DFT results

HfZrSi2(110) (space group P4/mmm, #123), 5.3 Å film / r2SCAN / WF 4.59 eV
Mg5Ni (space group P-62m, #189) / r2SCAN / average DOS within approximately ±0.4 eV of the Fermi level 0.424 states/eV per atom
CsBC4N4 (space group C2/c), Cd substituting for B, 1 in 4 / r²SCAN+D3(BJ) / calculated widest DOS gap near the Fermi level EF 5.303 eV / calculated gap between the highest occupied and lowest unoccupied levels 0.525 eV
K2NbSnO6 (space group Fm-3m, #225), neutral niobium vacancy defect, 40-atom cell, from the pure elements / HSE06 (remark: doubtful: it includes the strain energy of another functional's geometry) / E_form 23.80 eV
HfZrSnS6 (space group R3, #146), free-standing 2D crystal, 3 layers / r²SCAN+D3(BJ)+SOC / cleavage energy 0.33 J/m^2
CaScNi2Al4(010) (space group Amm2, #38), 8.0 Å film / HISS / WF 4.04 eV
Sr2Ag4In3Al (space group P-4m2, #115), neutral silver self-interstitial, 30-atom cell, from the pure elements / HSE06 (remark: doubtful: it includes the strain energy of another functional's geometry) / E_form 1.01 eV
Hf3Sn2S2Se8 (space group P-3m1, #164), neutral selenium vacancy defect (site 4 of 4), 45-atom cell / LDA (remark: doubtful) / total spin magnetic moment of the cell 0.120 μB / maximum site-projected spin moment 0.019 μB